Simulation summary

Mg4ZnS5 [P21]
functional: DFT (r2SCAN)
energy of the next band above the CBM at the same k-point, relative to the CBM: 1.05 eV
minimum splitting between the top two valence bands near the VBM: 0.00 eV
hole effective mass in the lightest direction: 0.78 m_0
highest hole effective mass in any crystal direction: 2.94 m_0
splitting between the spin-up and spin-down valence band maxima: 0.00 eV
energy separation between the highest and second-highest valence bands at the VBM k-point: 0.06 eV